Simulation summary

Am1 O6 Sr2 V1 (No. 225) by DFT-r2SCAN → unsigned on-site spin magnetic moment (Am, w/ SOC) 4.53 Bohr magnetons, unsigned on-site spin magnetic moment (V, w/ SOC) 0.59 Bohr magnetons, net spin magnetisation including spin-orbit coupling 5.81 μB per formula unit
K2LaNpO6 (Fm-3m) by r²SCAN shifted to the HSE06 gap → threshold energy for direct absorption of 10 per micrometer 4.37 eV, coefficient of direct absorption for 589 nm light 0.00 per μm, ideal PCE at 0.5 μm absorber thickness (direct transitions only) 0.1 %
C22H24Cl2N2O4 (No. 2) by r²SCAN+rVV10 shifted to the HSE06 gap → calculated optical absorption onset relative to Eg 0.74 eV, threshold energy for direct absorption of 10 per micrometer 3.48 eV, coefficient of direct absorption for 589 nm light 0.00 per μm, ideal PCE at 0.5 μm absorber thickness (direct transitions only) 1.9 %
elpasolite Cs2NaYbBr6 by r²SCAN+rVV10 → first-neighbor distance r(Yb–Br) 2.73 Å, first-neighbor distance r(Na–Br) 2.84 Å, first-neighbor distance r(Cs–Br) 3.94 Å
Al1 Au4 Mg1 (No. 12) by DFT-r2SCAN → mean Bader effective charge QB of Mg 1.65 e, mean Bader effective charge QB of Au -0.91 e, mean Bader effective charge QB of Al 1.99 e
Au1 Fe1 Sb6 (No. 12) by r²SCAN+rVV10 → free-carrier plasma frequency 2.34 eV, rms Fermi velocity ⟨v_F²⟩^(1/2) 3.83 ×10⁵ m/s, resistivity–mean free path product (ρλ) 38.3 ×10⁻¹⁶ Ω m², minimum plasma frequency 2.15 eV, maximum plasma energy ħω_p 2.62 eV, figure of merit ρλ along the optimal transport axis 31.0 ×10⁻¹⁶ Ω m²
Au1 Pd5 Zr6 (No. 12) by DFT-r2SCAN → zirconium 4d occupation number per atom 3.0, occupied Zr 4d band centre relative to EF -2.12 eV, palladium 4d occupation number per atom 9.2, occupied Pd 4d band centre relative to EF -3.70 eV, gold 5d occupation number per atom 9.5, occupied Au 5d band centre relative to EF -5.49 eV
Li1 Mg2 Tl1 (No. 225) by DFT-r2SCAN → real part of the dielectric constant at a wavelength of 633 nm 2.7, dielectric loss factor ε″ at 633 nm wavelength 60
Ag1 Cr1 O7 P2 (No. 14) by r²SCAN+U → silver 4d occupation number per atom 9.9, occupied Ag 4d band centre relative to the VBM -1.01 eV, chromium 3d occupation number per atom 4.0, occupied Cr 3d band centre relative to the VBM -2.52 eV, phosphorus 3p occupation number per atom 1.1, occupied P 3p band centre relative to the VBM -6.33 eV
KCrS2 (R-3m) by DFT-r2SCAN → linear pressure coefficient of Eg 19.5 meV/GPa, calculated hydrostatic deformation potential of the gap (dE_g/dlnV) -1.19 eV, calculated slope of the minimum direct gap vs. ln(V/V0) -0.89 eV, volume scaling exponent of the magnetic moment 0.35, B 61.1 GPa
Ni1 Pt9 Rh2 (No. 123) by DFT-r2SCAN → ρλ figure of merit along the worst transport axis 7.21 ×10⁻¹⁶ Ω m², spin polarization P of the electric current -8 %
BaIrCu2 (R-3m) by DFT-r2SCAN → N(EF) 0.48 per eV per atom
Ir1 Mo2 Rh5 (No. 38) by DFT-r2SCAN → 450 nm reflectance 72 %, 550 nm reflectance 67 %, 633 nm reflectance 67 %, 650 nm reflectance 66 %
Ni3 P2 (No. 12) by DFT-r2SCAN → first-neighbor distance r(Ni–P) 2.25 Å
Li2 S4 Sn1 Sr1 (No. 121) by DFT-r2SCAN → absolute value of the nuclear quadrupole coupling constant of strontium 2.13 MHz, highest-frequency Sr NQR line 0.355 MHz, tin electric field gradient (Vzz) 0.54 ×10²¹ V/m², tin electric field gradient (EFG) asymmetry parameter 0.00, sulfur electric field gradient (Vzz) 13.0 ×10²¹ V/m², sulfur electric field gradient (EFG) asymmetry parameter 0.12
Ba3 Ir2 O9 (No. 167) by r²SCAN shifted to the HSE06 gap → static refractive index n(0) 2.40, ion-clamped dielectric constant 5.76, index of refraction n for 589 nm light 2.79, optical anisotropy Δn in the long-wavelength limit 0.095, optical anisotropy Δn (589 nm) 0.434, threshold energy for direct absorption of 1 per micrometer 2.39 eV